Calculated properties

[transition-state theory on HSE06-D3(BJ)//r²SCAN+rVV10] clean (110)-oriented GaSb surface, reaction Zn (adatom) + Ga (top layer) → Zn (top layer) + Ga (adatom) (an adatom's exchange into the top layer), 1.58 nm² cell (remark: not checked against measurements): log10 of the rate constant of crossing the barrier in s⁻¹ (400 °C) = 5.8, log10 of the rate constant of crossing the barrier in s⁻¹ (550 °C) = 7.1, log10 of the rate constant of crossing the barrier in s⁻¹ (700 °C) = 8.0
[r2SCAN] amorphous InGaZnO4 (cooled at 270 K/ps), Ga atom (bonded to 4 O; 3.69 Å from the defect) at an O vacancy holding one H (charge +1; as H on metal; the missing O was bonded to 2 In and 1 Ga; nearest metals Ga at 1.9 Å, In at 2.1 Å, In at 2.5 Å, Ga at 3.5 Å and In at 3.5 Å) (remark: such values missed their lab check; a learned potential made the glass): quadrupole coupling C_Q of ⁷¹Ga = 30.3 MHz, field-gradient asymmetry η = 0.33
[ωB97M-V//ωB97X-D3(BJ)] gas-phase dissociative ionization e⁻ + SiH(NMe2)3 → Si(NMe2)3 + H⁺ + 2 e⁻ (remark: not checked against measurements): thermochemical threshold energy at 0 K = 17.51 eV
[r²SCAN+rVV10] SnCl4 adsorbed on fluorinated monoclinic HfO2(-111), with 18.3 F per nm², coverage 0.76 per nm², intact (remark: not checked against measurements; the surface is metastable, as it has a lower form): adsorption energy (negative if bound) = -0.56 eV
[B2GP-PLYP-D3(BJ)//ωB97X-D3(BJ)] I-atom loss on electron ionization of gaseous SiFBrI (products: SiFBr⁺ + I + 2 e⁻) (remark: not checked against measurements): thermochemical threshold energy at 0 K = 11.12 eV
[BEEF-vdW on rescaled rev-vdW-DF2 geometries] Ru substituting for one Pt atom at a depth of 1.0 Å in Si-terminated PtSi(011), axes b < a < c (remark: the same calculation in rev-vdW-DF2 missed its lab check on pure metals): substitution energy (Ru taken from solid Ru, Pt returned to solid Pt) = 0.19 eV, segregation energy (from the like site 4.0 Å deep, negative if this site is favored) = 0.44 eV
[r²SCAN+rVV10//rev-vdW-DF2] Ru(cyclo-CH2CHCHCHCHCH)* → Ru* + cyclo-CH2CHCHCHCHCH* on Ru(10-11) (remark: this method puts whole depositions too far uphill): reaction energy (each species adsorbed separately) = -0.14 eV
[LDA] rutile TiO2, (111) film at -1% biaxial strain, space group C2/m, the ideal rutile cell's axes a ≤ b, single domain at 0 K and fixed strain (remark: the same calculation in r2SCAN+rVV10 missed its lab check; functionals disagree over twofold along one direction; undoped rutile TiO2 comes out much too soft): mean static permittivity = 199, static permittivity normal to the film = 286, static permittivity along a = 172, static permittivity along b = 172, static permittivity along c = 254
[a collision-limit estimate on CCSD(T)//PBE0-D3(BJ)] gas-phase reaction Ca(dmae)2 → Ca(dmae) + dmae, dmae: 2-dimethylaminoethoxo (remark: not checked against measurements): log10 of an upper bound on the high-pressure rate constant in s⁻¹ (200 °C) = -31.7, log10 of an upper bound on the high-pressure rate constant in s⁻¹ (300 °C) = -22.5, log10 of an upper bound on the high-pressure rate constant in s⁻¹ (400 °C) = -16.1
[RPBE//r²SCAN+rVV10] H-terminated Si(001)-(2×1) except at the reaction site, reaction PH3(g) → PH2* + H* (dissociative adsorption) at the two atoms of one dimer (bare Ge and bare Ge), 2.36 nm² cell (remark: r2SCAN+rVV10 missed its lab check on barriers): activation barrier (from the adsorbed state) = 0.79 eV, transition-state energy (relative to the separated reactants) = 0.36 eV, reverse barrier = 1.50 eV
[PBEsol] hexagonal close-packed Ti, interstitial O diffusion, path: the lowest for long-range travel (remark: this method missed its lab check): migration volume (positive if pressure raises the barrier) = 4.4 Å³, slope of the migration barrier with tensile biaxial strain in the (001) plane = -46 meV/%, slope of the migration barrier with tensile strain under uniaxial stress along [100] (minimum over orientations) = -33 meV/%, slope of the migration barrier with tensile strain under uniaxial stress along [100] (maximum over orientations) = -3 meV/%
[r2SCAN] ZrO2 (Pca2₁), (001) film at +2% biaxial strain, single domain, axis 1 the long one and 3 along the polarization as counted from fluorite (remark: not checked against measurements): elastic constant C11 = 218 GPa, elastic constant C22 = 359 GPa, elastic constant C33 = 349 GPa, elastic constant C23 = 107 GPa, elastic constant C13 = 59 GPa, elastic constant C12 = 60 GPa